compound  case  method  remark  oxygen-17 quadrupolar coupling C_Q [MHz]
amorphous oxide with a metal composition of In:Ga:Zn = 2:3:1  O atom (bonded to 1 In and 2 Ga; 3.09 Å from the defect) at an O vacancy holding one H (charge +1; as H on metal; the missing O was bonded to 3 In; nearest metals In at 2.0 Å, In at 2.1 Å, In at 2.4 Å, Ga at 3.1 Å and Zn at 3.3 Å)  LAK on r²SCAN geometries  such values missed their lab check; a learned potential made the glass  5.61